First-principles data

## Sn3V4O16 (space group No. 12)
r²SCAN+rVV10 results
electron self-trapping energy: 0.42 eV
depth of the self-trapped electron's level: 1.16 eV
depth of the level of an electron self-trapped on V: 1.16 eV

## AgPb2Nb3O10 (space group No. 44)
r²SCAN results
electron self-trapping energy: 0.16 eV
depth of the self-trapped electron's level: 0.71 eV

## BiSbClF7 (space group P-1)
r²SCAN+rVV10 results
electron self-trapping energy: 1.39 eV
depth of the self-trapped electron's level: 3.18 eV
self-trapping energy of an electron on a metal or metalloid: 1.39 eV

## Tl2WO6 (space group No. 15)
r²SCAN results
remark: no self-trapped carrier was found
electron self-trapping energy: 0.00 eV

## Ag6Al5Si6BO24 (space group No. 1)
r²SCAN results
electron self-trapping energy: 1.29 eV
depth of the self-trapped electron's level: 2.86 eV
depth of the level of an electron self-trapped on Ag: 2.86 eV

## Rb2CaSbO3F3 (space group No. 160)
r²SCAN results
electron self-trapping energy: 1.60 eV
depth of the self-trapped electron's level: 3.62 eV
self-trapping energy of an electron on a metal or metalloid: 1.60 eV

## KSrBiMoO6 (space group No. 33)
r²SCAN results
electron self-trapping energy: 0.96 eV
depth of the self-trapped electron's level: 2.04 eV
self-trapping energy of an electron on a metal or metalloid: 0.96 eV

## LiTaTeO6 (space group No. 146)
r²SCAN results
electron self-trapping energy: 0.30 eV
depth of the self-trapped electron's level: 1.33 eV
self-trapping energy of an electron on a metal or metalloid: 0.30 eV

## TaNbO5 (space group No. 2)
r²SCAN+rVV10 results
electron self-trapping energy: 0.27 eV
depth of the self-trapped electron's level: 0.85 eV

## Bi3Sb3F22 (space group No. 1)
r²SCAN+rVV10 results
electron self-trapping energy: 1.79 eV
depth of the self-trapped electron's level: 3.54 eV
self-trapping energy of an electron on a metal or metalloid: 1.79 eV

## Ba2SrTi3O9 (space group No. 2)
r²SCAN results
electron self-trapping energy: 0.70 eV
depth of the self-trapped electron's level: 1.84 eV
depth of the level of an electron self-trapped on Ti: 1.84 eV

## Ba3TeO6 (space group P-1)
r²SCAN results
electron self-trapping energy: 1.08 eV
depth of the self-trapped electron's level: 2.61 eV
self-trapping energy of an electron on a metal or metalloid: 1.08 eV

## Sr2PbO4-type Cd2SnO4
r²SCAN results
remark: no self-trapped carrier was found
electron self-trapping energy: 0.00 eV

## Sr2TiGeO6 (space group No. 123)
r²SCAN+rVV10 results
remark: no self-trapped carrier was found
electron self-trapping energy: 0.00 eV

## Na2Sn2W3O12 (space group No. 199)
r²SCAN results
electron self-trapping energy: 1.20 eV
depth of the self-trapped electron's level: 2.67 eV
self-trapping energy of an electron on a metal or metalloid: 1.20 eV

## Li2WO4·H2O (space group No. 40)
r²SCAN results
electron self-trapping energy: 1.20 eV
depth of the self-trapped electron's level: 2.58 eV
depth of the level of an electron self-trapped on W: 2.58 eV

## δ-Y2Si2O7 (space group No. 62)
r²SCAN results
electron self-trapping energy: 0.39 eV
depth of the self-trapped electron's level: 2.67 eV
depth of the level of an electron self-trapped on Y: 2.67 eV

## KVO3 (space group No. 57)
r²SCAN results
electron self-trapping energy: 0.69 eV
depth of the self-trapped electron's level: 1.67 eV
self-trapping energy of an electron on a metal or metalloid: 0.69 eV

## NaAgAu2Ti2O6 (space group No. 5)
r²SCAN results
remark: no self-trapped carrier was found
electron self-trapping energy: 0.00 eV

## Rb2CaCdF6 (space group No. 26)
r²SCAN results
electron self-trapping energy: 0.27 eV
depth of the self-trapped electron's level: 1.72 eV

## Na3NbO4 (space group No. 91)
r²SCAN results
electron self-trapping energy: 0.81 eV
depth of the self-trapped electron's level: 1.96 eV
depth of the level of an electron self-trapped on Nb: 1.96 eV

## ZnTiO3 (space group No. 70)
r²SCAN results
electron self-trapping energy: 0.29 eV
depth of the self-trapped electron's level: 1.09 eV
depth of the level of an electron self-trapped on Ti: 1.09 eV

## Cs2TiGeO5 (space group No. 146)
r²SCAN results
electron self-trapping energy: 0.94 eV
depth of the self-trapped electron's level: 2.18 eV
self-trapping energy of an electron on a metal or metalloid: 0.94 eV

## Lu2Hf2O7 (space group No. 12)
r²SCAN results
remark: no self-trapped carrier was found
electron self-trapping energy: 0.00 eV
self-trapping energy of an electron on a metal or metalloid: 0.00 eV